{"formula": "Ge1 O6 Pb1 Te1", "sg": "P312", "xc": "HSE", "calculated band gap [eV]": 3.46}
{"formula": "C12 Si2 Sr3", "sg": "P-6m2", "xc": "r²SCAN", "mass density [g cm⁻³]": 3.35, "decomposition energy (negative if stable) [meV/atom]": 15, "cohesive energy per atom [eV/atom]": 6.39, "total density of states (TDOS) at EF [per eV per atom]": 0.28}
{"formula": "Mg45 Sc1 Y12", "sg": "R3m", "xc": "r²SCAN", "K0 [GPa]": 43}
{"formula": "B4 Cs1 O6", "sg": "P-3", "xc": "r²SCAN", "heat of formation [eV/atom]": -2.42}
{"formula": "S3 Sc1 Si1", "sg": "R-3", "xc": "r2SCAN+rVV10", "atomic volume [A^3/atom]": 21.1}
{"formula": "Cs2 Cu1 P2 Y1", "sg": "P-4m2", "xc": "HSE", "calculated minimum vertical gap between the valence and conduction bands [eV]": 1.91, "calculated fundamental gap including spin–orbit effects [eV]": 1.89}
{"formula": "Cs1 Ir2 Si2", "sg": "I4/mmm", "xc": "r2SCAN+rVV10", "shear modulus [GPa]": 36, "Young's modulus [GPa]": 87}
{"formula": "O5 Ta1 V1", "sg": "P2_1/c", "xc": "r2SCANh", "calculated minimum vertical gap between the valence and conduction bands [eV]": 2.95, "mass density [g cm⁻³]": 6.68, "decomposition energy (negative if stable) [meV/atom]": 91}
{"formula": "Hf4 La1 N24 Sc19", "sg": "I4/mmm", "xc": "r²SCAN", "heat of formation [eV/atom]": -2.12}
{"formula": "Au2 Gd4 O9", "sg": "Pbcn", "case": "neutral V_O defect, O-rich", "xc": "r²SCAN", "energy of formation [eV]": 1.92}
{"formula": "Al1 Ca2 La2 Si3", "sg": "Imm2", "xc": "GGA-PBEsol", "heat of formation [eV/atom]": -0.60}
{"formula": "B1 Cu11 Hg6 Mg1 Sn5 Te24", "sg": "P1", "xc": "HSEsol", "magnetic moment per atom [Bohr magnetons per atom]": 0.00}